| Formula | Case | Functional | Remark | Result |
|---|---|---|---|---|
| gaseous PtOBr2 | name: dibromooxoplatinum | binary-encounter-Bethe (BEB) theory on Hartree-Fock orbitals with an ωB97M-V threshold | not checked against measurements; its ionization threshold is unsure; a ground state's spin is unsure | total electron-impact ionization cross section at 12 eV 0.375 Å² |
| gaseous NiCl2(NMe3) | name: dichloro(trimethylamine)nickel | binary-encounter-Bethe (BEB) theory on G0W0 levels//ωB97X-D3(BJ) | not checked against measurements | total electron-impact ionization cross section at 12 eV 0.641 Å²; total electron-impact ionization cross section at 15 eV 2.68 Å²; total electron-impact ionization cross section at 20 eV 6.88 Å²; total electron-impact ionization cross section at 30 eV 13.3 Å²; total electron-impact ionization cross section at 50 eV 18.9 Å²; total electron-impact ionization cross section at 70 eV 20.4 Å² |
| gaseous SiHMe2Cl | name: chlorodimethylsilane | binary-encounter-Bethe (BEB) theory on Hartree-Fock orbitals with an ωB97M-V threshold | not checked against measurements | total electron-impact ionization cross section at 12 eV 0.162 Å²; total electron-impact ionization cross section at 15 eV 1.21 Å² |
| gaseous SiCl3(OiPr) | name: trichloro(isopropoxy)silane | binary-encounter-Bethe (BEB) theory on Hartree-Fock orbitals with an ωB97M-V threshold | not checked against measurements | total electron-impact ionization cross section at 12 eV 0.105 Å²; total electron-impact ionization cross section at 15 eV 1.36 Å² |
| gaseous NiCl2(OH2) | name: aquadichloronickel | binary-encounter-Bethe (BEB) theory on Hartree-Fock orbitals with an ωB97M-V threshold | not checked against measurements | total electron-impact ionization cross section at 12 eV 0.106 Å² |
| gaseous GaMe2(OH) | name: hydroxodimethylgallium | binary-encounter-Bethe (BEB) theory on G0W0 levels//ωB97X-D3(BJ) | not checked against measurements | total electron-impact ionization cross section at 12 eV 0.307 Å²; total electron-impact ionization cross section at 15 eV 1.33 Å²; total electron-impact ionization cross section at 20 eV 3.91 Å²; total electron-impact ionization cross section at 30 eV 7.53 Å²; total electron-impact ionization cross section at 50 eV 10.7 Å²; total electron-impact ionization cross section at 70 eV 11.5 Å² |
| gaseous Ge2H6 | name: digermane | binary-encounter-Bethe (BEB) theory on G0W0 levels//ωB97X-D3(BJ) | not checked against measurements | total electron-impact ionization cross section at 12 eV 0.285 Å²; total electron-impact ionization cross section at 15 eV 2.03 Å²; total electron-impact ionization cross section at 20 eV 4.72 Å²; total electron-impact ionization cross section at 30 eV 8.08 Å²; total electron-impact ionization cross section at 50 eV 9.88 Å²; total electron-impact ionization cross section at 70 eV 9.77 Å² |
| gaseous AlCl3(NCMe) | name: (acetonitrile)trichloroaluminium | binary-encounter-Bethe (BEB) theory on G0W0 levels//ωB97X-D3(BJ) | not checked against measurements | total electron-impact ionization cross section at 12 eV 0.466 Å²; total electron-impact ionization cross section at 15 eV 3.01 Å²; total electron-impact ionization cross section at 20 eV 7.53 Å²; total electron-impact ionization cross section at 30 eV 13.8 Å²; total electron-impact ionization cross section at 50 eV 18.7 Å²; total electron-impact ionization cross section at 70 eV 19.4 Å² |
| gaseous Ge(SiMe3)Cl3 | name: trichloro(trimethylsilyl)germane | binary-encounter-Bethe (BEB) theory on G0W0 levels//ωB97X-D3(BJ) | not checked against measurements | total electron-impact ionization cross section at 12 eV 0.482 Å²; total electron-impact ionization cross section at 15 eV 3.55 Å²; total electron-impact ionization cross section at 20 eV 10.1 Å²; total electron-impact ionization cross section at 30 eV 18.9 Å²; total electron-impact ionization cross section at 50 eV 25.4 Å²; total electron-impact ionization cross section at 70 eV 26.3 Å² |
| gaseous Si2Br6 | name: hexabromodisilane | binary-encounter-Bethe (BEB) theory on G0W0 levels//ωB97X-D3(BJ) | not checked against measurements | total electron-impact ionization cross section at 12 eV 1.18 Å²; total electron-impact ionization cross section at 15 eV 6.33 Å²; total electron-impact ionization cross section at 20 eV 14.5 Å²; total electron-impact ionization cross section at 30 eV 24.3 Å²; total electron-impact ionization cross section at 50 eV 30.6 Å²; total electron-impact ionization cross section at 70 eV 30.8 Å² |
| gaseous ZrOI2 | name: diiodooxozirconium | binary-encounter-Bethe (BEB) theory on G0W0 levels//ωB97X-D3(BJ) | not checked against measurements | total electron-impact ionization cross section at 12 eV 1.51 Å²; total electron-impact ionization cross section at 15 eV 4.77 Å²; total electron-impact ionization cross section at 20 eV 8.95 Å²; total electron-impact ionization cross section at 30 eV 13.7 Å²; total electron-impact ionization cross section at 50 eV 16.6 Å²; total electron-impact ionization cross section at 70 eV 16.6 Å² |
| gaseous Ni(OH)(hfac) | name: (hexafluoroacetylacetonato)(hydroxo)nickel | binary-encounter-Bethe (BEB) theory on Hartree-Fock orbitals with an ωB97M-V threshold | not checked against measurements; its ionization threshold is unsure | total electron-impact ionization cross section at 12 eV 0.204 Å²; total electron-impact ionization cross section at 15 eV 0.831 Å²; total electron-impact ionization cross section at 20 eV 2.58 Å²; total electron-impact ionization cross section at 30 eV 7.73 Å²; total electron-impact ionization cross section at 50 eV 14.1 Å²; total electron-impact ionization cross section at 70 eV 17.0 Å² |